DFT results

crystal  functional  remark  energy of the configuration with broken surface bonds relative to the lowest-energy intact one [eV]
Mo_4 cluster on α-cristobalite SiO2(101) (2.4 OSiMe3/nm², 2.4 OH/nm²)  r2SCAN+rVV10  this method missed its lab check; reactions weren't searched for, so a lower one may exist  -0.68